Crystal & Space group & Case & experiment & Theory & Remark & Result \\
\hline
trigonal BAl$_3$N$_4$ & P3m1, no. 156 & - & - & DFT-HSE06 & - & computed minimum direct band gap 5.525 eV \\
NaLuTi2O6 & Amm2 & at 5 GPa & - & WC & doubtful: the k-points may have missed a band edge, or a crossing of bands & electron effective mass m* 1.13 m_0 \\
Sr2ZrRuO6 & C2/m & -1.5% uniaxial strain along [100] & - & MACE-MPA-0 (machine-learned potential) & - & strain energy per atom 1.526 meV/atom; stress along the uniaxial loading direction (positive for tension) -2.400 GPa \\
CrVO4 & Cmmm & - & CrVO4 (CrVO4 type, Cmcm): ordered moment = 2.1 μB (for Cr, neutron diffraction) & DFT-PBE & - & D(E) averaged from about 0.2 eV below to about 0.2 eV above E$_F$ 0.359 states/eV per atom; spin polarization P close to the Fermi level 98.11 %; maximum site-projected spin moment 2.311 μ_B \\